formula, system, theory, remark, intrinsic-atomic-orbital (IAO) charge of Ge (ground state) [e]
GeO2-on-germanium system with (001) substrate orientation, Ge atom (bonded to 4 O at 1.72 to 1.74 Å; 4.9 Å into the amorphous GeO2 from the interface) in a stack, HSE06, one small model of the interface, 1.67